With PBEsol on r2SCAN geometries, we obtain for interstitial F (2.6 Å into the monoclinic HfO2(010) from the electrode's outer plane; nearest its centre are F at 0.0 Å, Hf at 2.0 Å and Hf at 2.1 Å) in a stack of TiN(001)/m-HfO$_2$(010)/TiN(001) stack with 3.7 extra O atoms per nm² (remark: atoms' shifts narrowly missed their lab check; one small model of the interface; includes a wider rearrangement of the stack) an initial-state Ti 2p binding-energy shift caused by the defect (one atom 3.4 Å from the defect's centre) of 0.05 eV, an initial-state Hf 4f binding-energy shift caused by the defect (one atom 3.4 Å from the defect's centre) of -0.05 eV and an initial-state Hf 4f binding-energy shift caused by the defect (one atom 3.5 Å from the defect's centre) of 0.03 eV.